Within r²SCAN+rVV10//rev-vdW-DF2, SiN(CH₃)₂ on Ni/Si-terminated NiSi(111) (remark: the same calculation in rev-vdW-DF2 missed its lab check) is found to have an E_form using CH₄, NH₃, SiH₄ and H₂ gases as references of 0.24 eV.
Within rev-vdW-DF2, Al(C2H5)F adsorbed on Al/Rh-terminated RhAl(110) (remark: this method missed its lab check) is found to have a formation energy w.r.t. Al(s) + CH₄(g) + HF(g) + H₂(g) of -1.76 eV.
Within RPBE//rev-vdW-DF2, SiHCl₂ on tetragonal MoSi₂(112) with Si termination (remark: the same calculation in rev-vdW-DF2 missed its lab check; some starts fell apart, so it may be short-lived) is found to have a reaction energy to form it from the gases HCl, SiH₄ and H₂ of -1.91 eV.
OC(O)CC(O)CF₂O on Cu(111) was studied in r²SCAN+rVV10//rev-vdW-DF2 (remark: the same calculation in rev-vdW-DF2 missed its lab check), where its E_form using H₂O, CH₄, HF and H₂ gases as references equals 8.79 eV.
NH₂NH on NH-precovered Ir(111) (3.9 NH/nm²) (slab cell with a surface area of 1.03 nm²) was studied in RPBE//rev-vdW-DF2 (remark: the same calculation in rev-vdW-DF2 missed its lab check on clean surfaces; the layer has a lower arrangement that the search missed; the search may have missed a lower arrangement of the layer), where its ΔEf [NH₃(g)/H₂(g) reference] equals 2.25 eV and its change in E_ads with respect to the pristine surface (positive = less strongly bound) equals 0.84 eV.
BO adsorbed on Si-terminated PtSi(011) (axes b < a < c) was studied in RPBE//rev-vdW-DF2 (remark: the same calculation in rev-vdW-DF2 missed its lab check), where its reaction energy to form it from the gases BH₃, H₂O and H₂ equals -1.24 eV.
the Mo adatom on the bcc Mo(321) surface (unreconstructed) was studied in r²SCAN (remark: not checked against measurements), where its E_form vs. bulk equals 0.63 eV.
F on O's site in amorphous InGaZnO4 (cooled at 3 K/ps) (at an O site originally bonded to Ga at 1.88 Å, Zn at 2.02 Å, Zn at 2.10 Å, In at 2.29 Å, Fermi level at the conduction band minimum, against ½F2 and ½O2) was studied in HISS (remark: a learned potential made the glass; not checked against measurements; one site in one model; the ion has left its site, so it's more like an interstitial near a neutral vacancy), where its energy of formation for charge state -1 equals 0.25 eV.
RuH₂(PF₃)/RuAl(100) (Al-terminated) was studied in r²SCAN+rVV10//rev-vdW-DF2 (remark: the same calculation in rev-vdW-DF2 missed its lab check), where its formation energy w.r.t. Ru(s) + HF(g) + PH₃(g) + H₂(g) equals -3.62 eV.
Within r²SCAN+rVV10//rev-vdW-DF2, Ti(HN(CH₃)₂)(NH) on the mixed N/Ti termination of TiN(100) (remark: the same calculation in rev-vdW-DF2 missed its lab check) is found to have a formation energy w.r.t. Ti(s) + CH₄(g) + NH₃(g) + H₂(g) of 1.25 eV.
Within r²SCAN+rVV10//rev-vdW-DF2, CH₃CH₂CH₂CH₂/Al₃Ti(110) (Al-terminated) (remark: the same calculation in rev-vdW-DF2 missed its lab check) is found to have a ΔEf [CH₄(g)/H₂(g) reference] of 2.65 eV.
Within RPBE//rev-vdW-DF2, Rh(CO) on AlCl-precovered Rh(111) (9.9 AlCl/nm²) (slab cell with a surface area of 1.01 nm²) (remark: the same calculation in rev-vdW-DF2 missed its lab check on clean surfaces; the surface itself rearranges; the layer rearranges into a higher form than its reference, and a lower one may exist) is found to have a formation energy w.r.t. Rh(s) + CH₄(g) + H₂O(g) + H₂(g) of 2.15 eV and a change in E_ads with respect to the pristine surface (positive = less strongly bound) of -0.10 eV.